Computed values

Task: estimate the HISS result for a substitutional arsenic impurity at the oxygen site (As_O) in m-HfO2 (oxygen site having 4 hafnium neighbours, mean distance 2.20 Å, excess of spin-up over spin-down worth 0 μB at charge +5 and 1 μB at charge +4, charge +5 relaxed to a metastable form) (remark: it has rearranged away from the named sites; one charge is never the lowest (negative U); an unsure charge correction).
Answer: mass-weighted displacement ΔQ between the charge states (+5/+4) 7.64 amu^½ Å and largest displacement of an atom between the charge states (+5/+4) 0.59 Å